Simulation summary

r2SCAN+rVV10 predicts that molybdenum tin platinum selenide (MoSnPt2Se8) [P2/m] has a volumetric mass density of 7.574 g/cm³, an avg. NN distance rNN of 2.538 Å, a lattice parameter along the a axis of 6.495 Å, a b of 3.676 Å, a c of 11.36 Å and a conventional unit-cell parameter β of 91.12 deg.

r²SCAN predicts that ordered Sn2.5Ge0.5C2 [I-4] has a volumetric mass density of 6.543 g/cm³, an avg. NN distance rNN of 2.241 Å, a lattice parameter along the a axis of 8.294 Å, a c of 5.270 Å and a mean distance between the Sn site and its first-shell neighbors of 2.221 Å.